First-principles data

Compound & Symmetry & Method & Result \\
\hline
BaPdAuSb2 & P21/m & r2SCAN+rVV10 & avg. Bader vol. (Ba) 26.0 Å³; avg. Bader vol. (Pd) 22.3 Å³; avg. Bader vol. (Au) 24.8 Å³; avg. Bader vol. (Sb) 26.0 Å³ \\
Na2ReF6 & P42/mnm & r2SCAN meta-GGA & avg. Bader vol. (Na) 8.2 Å³; avg. Bader vol. (Re) 11.8 Å³; avg. Bader vol. (F) 16.4 Å³ \\